## H-capped Si(100)-(2×1) dimer surface, one H per dimer atom, after Cl substitution of 3.4 H per square nanometre, removal of one surface atom as SiCl(g), periodic surface cell, 1.18 nm² in area
RPBE//r2SCAN+rVV10 results
remark: not checked against measurements; an upper bound
E_rem, lowest value among the sites found, any ligands sourced from the surface: 5.22 eV